## orthorhombic BaMg2Si2O7 (Cmcm)
r2SCAN meta-GGA results
incompressibility: 89 GPa

## hexagonal MgSi2C2 (P63/mmc), carriers: electrons, per-atom: 0.1
r2SCAN meta-GGA results
r2SCAN-calculated critical temperature for superconductivity at an electron doping level of 0.1 per atom: 4.5 K
anisotropic T_c at a doping of 0.1 electrons per atom (r2SCAN): 5.1 K
r2SCAN electron-phonon coupling constant λ at a doping of 0.1 electrons per atom: 0.47
ω_log (r2SCAN, electron doping of 0.1 e/atom): 44.4 meV

## (001) tetragonal Ba2Re2O9 surface (P4/nmm)
DFT (PBEsol) results
surface energy: 0.4 J/m2

## CuVMoO6 (C2)
r2SCAN meta-GGA results
E_form: -2.0 eV/atom